We ran r2SCAN on FeCo4Pt (P6/mmm) and found that its density of states at the Fermi energy including spin-orbit interaction is 0.63 per eV per atom and its SOC-corrected cohesive energy is 4.76 eV/atom.
We ran r2SCAN on Ba2NiPt4Sn3 (P-4m2) and found that its density of states at the Fermi energy including spin-orbit interaction is 0.55 per eV per atom.
When alpha-ThNi2P2 is calculated with r2SCAN, the density of states at the Fermi energy including spin-orbit interaction is 0.48 per eV per atom.
When Pd2AsTe (P-6m2) is calculated with r2SCAN, the density of states at the Fermi energy including spin-orbit interaction is 0.51 per eV per atom.
When CaYAu4Zn2 (P4/mmm) is calculated with r2SCAN, the density of states at the Fermi energy including spin-orbit interaction is 0.40 per eV per atom.
We ran r2SCAN on Y6Ir2O (P2_1/c) and found that its density of states at the Fermi energy including spin-orbit interaction is 0.73 per eV per atom and its SOC-corrected cohesive energy is 5.67 eV/atom.
We ran r2SCAN on Cs2NaAu2 (C2/c) and found that its density of states at the Fermi energy including spin-orbit interaction is 0.37 per eV per atom.
We ran r2SCAN on MnAuZn2 (I-4m2) and found that its density of states at the Fermi energy including spin-orbit interaction is 0.34 per eV per atom.
We ran r2SCAN on MnPt2Ga2 (Pmmn) and found that its density of states at the Fermi energy including spin-orbit interaction is 0.35 per eV per atom.
When Ba8W3Re2O24 (R-3m) is calculated with r2SCAN, the density of states at the Fermi energy including spin-orbit interaction is 0.32 per eV per atom.
When Zr2Cu2Au (P4/mbm) is calculated with r2SCAN, the density of states at the Fermi energy including spin-orbit interaction is 0.92 per eV per atom.
We ran r2SCAN on YPdPt2Ga2 (P-3m1) and found that its density of states at the Fermi energy including spin-orbit interaction is 0.38 per eV per atom.
When Ag2Ni2PtO6 (C2/m) is calculated with r2SCAN+U, the density of states at the Fermi energy including spin-orbit interaction is 0.33 per eV per atom.
When Ni4Pd3Pt (I4/mmm) is calculated with r2SCAN, the density of states at the Fermi energy including spin-orbit interaction is 1.25 per eV per atom.
When FeRh5Ir2 (I4/mmm) is calculated with r2SCAN, the density of states at the Fermi energy including spin-orbit interaction is 0.92 per eV per atom and the SOC-corrected cohesive energy is 5.52 eV/atom.
We ran r2SCAN on Mg3IrPt2In3 (P-62m) and found that its density of states at the Fermi energy including spin-orbit interaction is 0.35 per eV per atom.